Calculated properties

We ran GGA-PBEsol on monoclinic GeN<sub>2</sub>OSi (No. 4) and found that its crystal density is 3.730 g/cm^3, its average distance from each atom to its closest neighbor is 1.698 Å, its lattice parameter along the a axis is 5.370 Å, its b-axis length is 4.987 Å, its cell parameter along the c axis is 5.386 Å and its β angle of the conventional unit cell is 116.7 degrees. When a Sc substitutional on Mo (Sc<sub>Mo</sub>) in hexagonal Mo<sub>2</sub>NbS<sub>8</sub>W (No. 187) (1 in 8) is calculated with PBE+D3(BJ), the lattice parameter along the a axis is 3.214 Å, the cell parameter along the c axis is 23.94 Å, the average bond length at the dopant site (6 nearest neighbors) is 2.481 Å and the lattice volume change on a per-atom basis is 1.058 %. When Cr substituting for Sn in pyrite-type SnO2 (Pa-3) (1 in 8) is calculated with GGA-PBEsol, the lattice parameter along the a axis is 5.069 Å, the average bond length at the dopant site (6 nearest neighbors) is 1.960 Å and the lattice volume change on a per-atom basis is -2.817 %. When a neutral vacant Al site (Va<sub>Al</sub>) (site 5 of 6) in orthorhombic Al<sub>12</sub>NbTa<sub>2</sub>Ti (No. 47) (32-atom cell, from the pure elements) is calculated with GGA-PBEsol, the E<sub>f</sub> is 2.35 eV. We ran r²SCAN on a neutral vacant Ge site (Va<sub>Ge</sub>) in rhombohedral CGeSi<sub>2</sub> (No. 160) (28-atom cell, from the pure elements) (remark: doubtful) and found that its E<sub>f</sub> is -0.79 eV. When a sheet of LiOH (P4/nmm) (2 layers) is calculated with LDA, the conduction band minimum below the vacuum level is 1.23 eV. When a (001) slab of orthorhombic MoSi<sub>6</sub>W<sub>2</sub> (No. 71) (14.5 Å film) is calculated with LDA, the WF is 4.94 eV. When a 2D slab of trigonal STeTi (No. 156) (2 layers) is calculated with LDA, the WF is 5.36 eV. When orthorhombic Ge<sub>7</sub>Sn<sub>3</sub> (No. 44) is calculated with PW91, the density of states within about 0.4 eV of the Fermi energy is 0.068 states/eV per atom. We ran GGA-PBEsol on a neutral vacant In site (Va<sub>In</sub>) in CuPt-ordered As<sub>2</sub>GaIn (No. 160) (28-atom cell, from the pure elements) (remark: doubtful) and found that its E<sub>f</sub> is 2.83 eV. We ran rSCAN on Ti3C2Ge (P63/mmc) and found that its density of states within about 0.4 eV of the Fermi energy is 0.299 states/eV per atom. We ran PET-OMat-S (machine-learned potential) on a neutral vacant N site (Va<sub>N</sub>) (site 2 of 3) in rhombohedral InN<sub>5</sub>Sc<sub>4</sub> (No. 166) (30-atom cell, from the pure elements) and found that its E<sub>f</sub> is 3.63 eV. When a (001) slab of monoclinic Co<sub>2</sub>Cu (No. 10) (6.2 Å film) is calculated with EAM (force field), the γ<sub>surf</sub> is 1.69 J m-2. We ran SCAN on monoclinic GeSi<sub>3</sub>Ti<sub>4</sub> (No. 10) and found that its density of states within about 0.4 eV of the Fermi energy is 0.567 states/eV per atom. When W3MoSe6Te2 (P3m1) is calculated with LDA, the calculated maximum gap around the Fermi energy is 0.311 eV and the calculated highest occupied to lowest unoccupied eigenvalue gap is 0.311 eV. We ran GGA-PBEsol on a Co substitutional on Fe (Co<sub>Fe</sub>) in ilmenite FeO<sub>3</sub>Ti (No. 148) (1 in 8) and found that its substitution energy is 0.49 eV. When the (100) surface of ScAuGe (P4/nmm) (11.9 Å film) is calculated with PW91, the density of states within about 0.2 eV of the Fermi energy is 0.538 states/eV per atom. When Na4Ag4Se2TeS (I4mm) is calculated with LDA, the arithmetic mean of the Voigt and Reuss shear moduli is 17.96 GPa, the VRH-averaged elastic modulus E is 47.55 GPa, the maximum zone-centre phonon frequency ω<sub>max</sub> of the modelled cell is 208.6 cm^-1 and the mixing energy relative to Na<sub>2</sub>Ag<sub>2</sub>SeTe and Na<sub>2</sub>Ag<sub>2</sub>SeS in the P4mm structure is 6.663 meV/atom. When a neutral Co-on-Ta antisite defect (Co<sub>Ta</sub>) in cubic Co<sub>4</sub>NbTa (No. 216) (24-atom cell) is calculated with GGA-PBE (remark: doubtful), the M<sub>tot</sub> per cell is 6.976 μ_B. When a S substitutional on As (S<sub>As</sub>) (next to 4 In) in trigonal As<sub>2</sub>Ga<sub>3</sub>In<sub>3</sub>P<sub>4</sub> (No. 156) (1 in 6) is calculated with GGA-PBE, the calculated maximum gap around the Fermi energy is 0.227 eV and the calculated highest occupied to lowest unoccupied eigenvalue gap is 0.000 eV. When a Sb substitutional on S (Sb<sub>S</sub>) (site 1 of 6) in trigonal Cd<sub>5</sub>HgS<sub>6</sub> (No. 156) (1 in 18) is calculated with PET-OMat-S (machine-learned potential), the substitution energy is 2.38 eV. When a vanadium substitutional on W (site 1 of 3) in tetragonal MoO<sub>12</sub>W<sub>3</sub> (No. 75) (1 in 6) is calculated with GGA-PBEsol (remark: doubtful), the substitution energy is 1.97 eV. We ran GGA-PBEsol on a (001) film of CuAuSn (about 13 Å thick ({001} on the underlying tetragonal axes)) and found that its density of states within about 0.2 eV of the Fermi energy is 0.411 states/eV per atom. When a (110) slab of chalcopyrite AgGaSe<sub>2</sub> (8.6 Å film) is calculated with HSE06@PBE, the calculated band gap is 2.21 eV. Experiment gives bulk AgGaSe2 (I-42d) a band gap of 1.8 eV. We ran GGA-PBEsol on neutral H at an interstitial site (H<sub>i</sub>) in rhombohedral GeSi<sub>7</sub> (No. 160) (32-atom cell, Ge-rich) (remark: doubtful: it includes the strain energy of another functional's geometry) and found that its E<sub>f</sub> is 1.44 eV. We ran MACE-MPA-0 (machine-learned potential) on a Mo substitutional on Ta (Mo<sub>Ta</sub>) in cubic Co<sub>6</sub>NbTa (No. 225) (1 in 4) and found that its substitution energy is 0.84 eV. We ran GGA-PBEsol on cubic Co<sub>2</sub>GeMn (No. 225) and found that its lattice parameter along the a axis is 5.651 Å. Experimentally, it has a = 5.749 Å (Heusler). We ran PBE+D3(BJ) on a 2D slab of monoclinic MoReS<sub>2</sub>Se<sub>2</sub> (No. 8) (2 layers) and found that its cleavage energy E<sub>cl</sub> is 0.61 J m-2. We ran PET-OMat-S (machine-learned potential) on a Ge substitutional on Al (Ge<sub>Al</sub>) (site 1 of 2) in triclinic Al<sub>2</sub>As<sub>5</sub>In<sub>4</sub>Sb (No. 1) (1 in 4) and found that its substitution energy is 1.18 eV. We ran LDA on Pt2S2SeTe (Cm) and found that its lattice parameter along the a axis is 11.41 Å, its b-axis length is 3.719 Å, its cell parameter along the c axis is 6.439 Å, its crystal density is 9.648 g/cm^3, its average distance from each atom to its closest neighbor is 2.447 Å and its β angle of the conventional unit cell is 123.6 degrees. When orthorhombic AlAs<sub>2</sub>GaIn<sub>2</sub>Sb<sub>2</sub> (No. 25) is calculated with PBE0 (remark: doubtful: it includes the strain energy of another functional's geometry), the mixing energy relative to In<sub>2</sub>GaAlSb<sub>4</sub> and In<sub>2</sub>GaAlAs<sub>4</sub> in the Pmm2 structure is 29.30 meV/atom. We ran SevenNet-l3i5 (machine-learned potential) on a P substitutional on S (P<sub>S</sub>) (site 3 of 3) in monoclinic HfS<sub>3</sub>SeZr (No. 6) (1 in 12) (remark: doubtful: it includes the strain energy of another functional's geometry) and found that its substitution energy is 2.03 eV.